Computed values

According to HSE06 on r²SCAN geometries, a Ga atom (bonded to 4 O; 3.21 Å from the defect) at an O vacancy holding two H (charge +2; as one H on metal and a hydroxyl; the missing O was bonded to 2 Ga and 2 Zn; nearest metals Ga at 1.8 Å, Ga at 1.9 Å, Zn at 2.6 Å, Zn at 3.4 Å and Zn at 3.6 Å) in InGaZnO4 (amorphous, low density, 5.24 g/cm³) (remark: such values missed their lab check; a learned potential made the glass; includes a lasting rearrangement of the glass) has a ⁷¹Ga quadrupole coupling C_Q (eQV_zz/h) of 17.5 MHz.
According to DFT-r2SCAN, a Ga atom (bonded to 4 O; 3.33 Å from the defect) at an O vacancy (charge 0; the missing O was bonded to 2 In and 2 Ga; nearest metals Ga at 1.8 Å, In at 1.9 Å, Ga at 2.2 Å, In at 2.7 Å and Ga at 3.3 Å) in amorphous In-Ga oxide (In:Ga = 3:1) (remark: such values missed their lab check; a learned potential made the glass; it may ionize in a larger cell) has a ⁷¹Ga quadrupole coupling C_Q (eQV_zz/h) of -10.5 MHz and a ηQ of 0.79.